Computed values

Ir4FeGe3 in P4/mmm, tetragonal by PBEsol → volume 14.0 Å³ per atom
Al2B in P-3m1, trigonal by LDA → calculated band gap 0.00 eV
MgPd2Ca2 in Immm, orthorhombic by PBEsol → volume 22.0 Å³ per atom
PtPdEu2Ge6 in Amm2, orthorhombic by PBEsol → volume 19.6 Å³ per atom